DFT results

1. As4 Cr1 La2 Pt3 in #115: r2SCAN meta-GGA nearest-neighbour bond length d(Pt–As) 2.51 Å, nearest-neighbour bond length d(Cr–As) 2.59 Å, nearest-neighbour bond length d(La–As) 3.31 Å
2. Mg1 O6 Ra2 W1 in #225: r2SCAN meta-GGA nearest-neighbour bond length d(W–O) 1.94 Å, nearest-neighbour bond length d(Mg–O) 2.18 Å, nearest-neighbour bond length d(Ra–O) 2.92 Å
3. Cs2CuHgBr5 in Cmc21: r2SCAN+rVV10 nearest-neighbour bond length d(Cu–Br) 2.36 Å, nearest-neighbour bond length d(Hg–Br) 2.64 Å, nearest-neighbour bond length d(Cs–Br) 3.51 Å
4. Gd1 O8 P2 Rb3 in #164: r2SCAN meta-GGA nearest-neighbour bond length d(P–O) 1.51 Å, nearest-neighbour bond length d(Gd–O) 2.28 Å, nearest-neighbour bond length d(Rb–O) 2.71 Å
5. Ir2 Na2 Pt1 S6 in #12: r2SCAN meta-GGA nearest-neighbour bond length d(Ir–S) 2.38 Å, nearest-neighbour bond length d(Pt–S) 2.40 Å, nearest-neighbour bond length d(Na–S) 2.87 Å
6. Ga6 Ti5 in #71: r2SCAN meta-GGA Ga–Ga nearest-neighbor distance 2.53 Å, nearest-neighbour bond length d(Ti–Ga) 2.63 Å
7. Cd1 Li1 Rb1 S2 in #12: r2SCAN+rVV10 nearest-neighbour bond length d(Li–S) 2.43 Å, nearest-neighbour bond length d(Cd–S) 2.52 Å, nearest-neighbour bond length d(Rb–S) 3.27 Å
8. Cr3 Mn1 Te8 in #166: r2SCAN+rVV10 nearest-neighbour bond length d(Mn–Te) 2.69 Å, nearest-neighbour bond length d(Cr–Te) 2.70 Å
9. Ag2 Au1 Cl6 Mn1 in #1: r2SCAN+U+rVV10 nearest-neighbour bond length d(Au–Cl) 2.30 Å, nearest-neighbour bond length d(Mn–Cl) 2.41 Å, nearest-neighbour bond length d(Ag–Cl) 2.48 Å
10. Au5 Cs5 Rb2 in #12: r2SCAN meta-GGA nearest-neighbour bond length d(Rb–Au) 3.42 Å, nearest-neighbour bond length d(Cs–Au) 3.55 Å
11. B1 Hf1 Nb1 Sn1 in #164: r2SCAN meta-GGA nearest-neighbour bond length d(Nb–B) 2.28 Å, nearest-neighbour bond length d(Hf–B) 2.32 Å, nearest-neighbour bond length d(Nb–Sn) 2.99 Å
12. Nb1 Se4 Ta2 in #12: r2SCAN meta-GGA nearest-neighbour bond length d(Ta–Se) 2.57 Å, nearest-neighbour bond length d(Nb–Se) 2.63 Å